| crystal | case | theory | remark | result |
|---|---|---|---|---|
| saddle-point configuration for an inward N hop at the (Al,Ru)-terminated RuAl(110) surface | θ_N = 1.3 atoms/nm², between the lowest energy minima in the depth ranges 0–2.15 Å and 2.15–4.3 Å | rev-vdW-DF2 | - | lower of the two N vibrational frequencies perpendicular to the path (host atoms fixed) 315 cm⁻¹; N vibrational frequency (higher of two transverse modes, frozen lattice) 710 cm⁻¹ |
| N* on Al/Rh-terminated RhAl(110) | weakest-bound N at 5.3 atoms/nm² (4/cell), most stable site, others still adsorbed | rev-vdW-DF2 | metastable, as a structure with two adatoms bonded lies lower | frequency ν of the softest of the three localized N modes with the host held fixed 427 cm⁻¹; middle of the three vibrational frequencies of N (host atoms fixed) 490 cm⁻¹; vibrational wavenumber of N in the frozen host (highest of its three modes) 585 cm⁻¹ |
| N at a subsurface interstitial site of Si-terminated ZrSi2(021) | axes c < a < b, the most weakly bound atom of an adsorbed layer of 4.9 N atoms/nm² (3 per cell), with the others left on the surface, most stable site up to 2.58 Å deep | rev-vdW-DF2 | - | frequency ν of the softest of the three localized N modes with the host held fixed 358 cm⁻¹; middle of the three vibrational frequencies of N (host atoms fixed) 580 cm⁻¹; vibrational wavenumber of N in the frozen host (highest of its three modes) 629 cm⁻¹ |
| atomic N adsorbate on the W(110) slab | weakest-bound N at 10.5 atoms/nm² (6/cell), most stable site, others still adsorbed | rev-vdW-DF2 | - | frequency ν of the softest of the three localized N modes with the host held fixed 428 cm⁻¹; middle of the three vibrational frequencies of N (host atoms fixed) 535 cm⁻¹; vibrational wavenumber of N in the frozen host (highest of its three modes) 642 cm⁻¹ |
| interstitial N atom in the subsurface layers of the Co/Si-terminated CoSi(100) slab | 1.3 nitrogen atoms per nm², in the most stable of the sites lying up to 2.15 Å under the surface | rev-vdW-DF2 | - | frequency ν of the softest of the three localized N modes with the host held fixed 476 cm⁻¹; middle of the three vibrational frequencies of N (host atoms fixed) 588 cm⁻¹; vibrational wavenumber of N in the frozen host (highest of its three modes) 725 cm⁻¹ |